| Compound | System | Theory | Result |
|---|---|---|---|
| clean Ru(0001) + 1.3 O/nm² | recoil ejection of O from the surface, single trajectory, topmost O bonded to 3 Ru atoms of the slab and given 6.549 eV of kinetic energy along the outward normal, 0.76 nm² supercell, T = 0 K | r2SCAN molecular dynamics | spin moment inside the atomic spheres of the oxygen at 6.28 fs 0.00 μ_B; spin moment inside the atomic spheres of the oxygen at 14.01 fs 0.00 μ_B; spin moment inside the atomic spheres of the oxygen at 25.23 fs 1.12 μ_B; spin moment inside the atomic spheres of the oxygen at 38.55 fs 1.29 μ_B; spin moment inside the atomic spheres of the oxygen at 59.55 fs 1.41 μ_B |
| clean monoclinic ZrO2(-111) surface | recoil ejection of O from the surface, outermost O held by 2 O-Zr bonds to the surface, knocked at 25° to the outward normal with a random open azimuth, 13.18 eV recoil, single trajectory, 1.33 nm² slab cell, 0 K | r2SCAN molecular dynamics | spin moment inside the atomic spheres of the oxygen at 58.09 fs 1.20 μ_B |
| clean Al(111) + 14.5 O/nm² | recoil ejection of O from the surface, single trajectory, topmost O bonded to 3 Al atoms of the slab and given 11.43 eV of kinetic energy along the outward normal, 0.83 nm² supercell, T = 0 K | r2SCAN molecular dynamics | spin moment inside the atomic spheres of the oxygen at 56.41 fs 1.33 μ_B |